Simulation summary

Compound  Symmetry  Case  Theory  Result  lab value
NbWSe4  P-6m2  (0001)-plane biaxial strain: -2.4%  PBE+D3(BJ)  cell parameter a 3.268 angstrom; c 12.77 angstrom; volumetric mass density 8.335 g/cm^3; average nearest-neighbour interatomic distance 2.549 angstrom; shortest bond length from W to its first coordination sphere 2.532 angstrom; longest W–X distance (X = first-shell neighbor) 2.532 angstrom  -
t-tellurium  -  -  DFT (PBE)  cell parameter a 4.516 angstrom; c 5.952 angstrom; volumetric mass density 6.045 g/cm^3; average nearest-neighbour interatomic distance 2.891 angstrom; shortest bond length from Te to its first coordination sphere 2.891 angstrom; longest Te–X distance (X = first-shell neighbor) 2.891 angstrom  a = 4.45, c = 5.93 Å (298 K), density = 6.25 g/cm³ (hexagonal-rhombohedral)
CaIn2Si2  P4mm  (001)-plane biaxial strain: +2%  DFT (PBEsol)  cell parameter a 4.436 angstrom; c 7.063 angstrom; volumetric mass density 3.893 g/cm^3; average nearest-neighbour interatomic distance 2.785 angstrom; shortest bond length from Si to its first coordination sphere 2.699 angstrom; longest Si–X distance (X = first-shell neighbor) 3.223 angstrom  -
Fe4Ni  R-3m  P = 6 GPa  DFT (PBE)  cell parameter a 2.454 angstrom; c 30.43 angstrom; volumetric mass density 8.854 g/cm^3; average nearest-neighbour interatomic distance 2.429 angstrom; shortest bond length from Ni to its first coordination sphere 2.454 angstrom; longest Ni–X distance (X = first-shell neighbor) 2.493 angstrom  -